First-principles data

DFT (r2SCAN) predicts that B8NaNb3 (Fmmm) has a net magnetic moment of 0.0 μB/atom.
hybrid DFT (HSE06) predicts that AuO2Y (R-3m) has a computed band gap of 3.6 eV.
r²SCAN+rVV10 gives Ge5Sb2Se8 (Cm) a formation energy of -0.2 eV/atom.
HSE06+D3 gives O5Ta2 (C2/m) a net magnetic moment of 0.0 μB/atom.
r²SCAN+rVV10 gives NbRb3Te4 (Pnma) a net magnetic moment of 0.0 μB/atom.
r²SCAN, for the best-conducting or the mean polarisation predicts that AuCaGa (Pnma) (remark: above a zero of ε1 at 1.95 eV that is too damped to count) has an energy of the lowest plasmon for the best-conducting or the mean polarisation of 12.42 eV.
linear response in PBEsol gives CoHf6In2 (P-62m) an electron-phonon coupling λ of 0.88.
PBEsol, quasi-harmonic to first order gives B2C2Pr (P4/mbm) a mean linear thermal expansion at 300 K by PBEsol of 5.6 10⁻⁶/K, a mean linear thermal expansion from 300 to 1000 K by PBEsol of 7.0 10⁻⁶/K and a mean Grüneisen parameter at 300 K by PBEsol of 1.19.
DFT (r2SCAN) gives MgHgIn (Pmma) a width of the hyperbolic range of photon energy of 0.00 eV, a chroma C* of 2, a lightness L* of 94, a redness a* of 1, a yellowness b* of 2 and a least plasma energy over polarisations of 6.29 eV.
DFT (r2SCAN) gives NaCa2AsTe4 (Cm) a volume of 31 Å³/atom.
DFT (r2SCAN) predicts that BrKO3 (R3m) has a computed band gap of 4.2 eV.
DFT (r2SCAN) predicts that scheelite-type BaO4W has a formation energy of -2.9 eV/atom. In the lab, it shows a formation enthalpy of -407 kcal/mol (298 K).
DFT (r2SCAN) predicts that MnN2Zr (P2/c) has a formation energy of -1.2 eV/atom.
DFT (r2SCAN) predicts that PrAg2Zn (Fm-3m) (remark: 4f moments left out) has a net magnetic moment of 0.0 μB/atom.
DFT (r2SCAN) gives CoGeMg (Pnma) a density of 5.91 g/cm³, a cohesive energy of 3.63 eV/atom and a states at Fermi level of 0.578 per eV per atom.
r²SCAN+rVV10 gives InK2Sb2 (Pnma) (temperature: 300) a lattice thermal conductivity in its best direction at 300 K by the Boltzmann equation in r2SCAN of 0.37 W/(m K), a mean lattice thermal conductivity with one isotope of each element at 300 K by the Boltzmann equation in r2SCAN of 0.33 W/(m K), a share of the heat-carrying phonons' scattering that is by four-phonon collisions at 300 K by the Boltzmann equation in r2SCAN of 13 %, a free path beyond which half of the heat is carried at 300 K by the Boltzmann equation in r2SCAN of 14.0 nm, a lattice thermal conductivity along a at 300 K by the Boltzmann equation in r2SCAN of 0.37 W/(m K) and a lattice thermal conductivity along b at 300 K by the Boltzmann equation in r2SCAN of 0.32 W/(m K).
r²SCAN+rVV10 gives HgLiO6Ta2 (R-3) a net magnetic moment of 0.0 μB/atom.
DFT (r2SCAN) predicts that NaTiO(AsO4) (Cc) has a density of 3.89 g/cm³, an energy above competing phases of -32 meV/atom and a cohesive energy of 5.17 eV/atom.
DFT (r2SCAN) gives Y5Al2Sb (Cmcm) a density of 4.64 g/cm³, an energy above competing phases of -20 meV/atom, a cohesive energy of 4.43 eV/atom and a states at Fermi level of 0.69 per eV per atom.
phonons at Γ and the response to a field (r²SCAN+rVV10) gives BrIMg (P3m1) (temperature: 300, carriers: holes, doping: 19) a static permittivity, as AMSET was given it of 6.7 and a polar phonon's effective energy of 34 meV.
DFT (PBEsol) predicts that ThVB4 (Pbam) (remark: the magnetic order is undecided) has a largest atomic moment of 0.11 μB, a magnetisation of 0.02 T, a size of the spin polarisation at Fermi level of 9 % and a lead of parallel spins over the best other order of 2 meV per magnetic atom.
DFT (r2SCAN) gives AlGeSr (P6_3/mmc) a formation energy of -0.6 eV/atom.
hybrid DFT (HSE06) predicts that Y2O2(O2) (C2/m) has a formation energy of -3.0 eV/atom.
derived from perturbation theory for the dielectric response (r²SCAN) gives NbCl4 (C2/m) a largest principal refractive index of 2.35 and a largest principal Born charge of Nb of 4.47 e.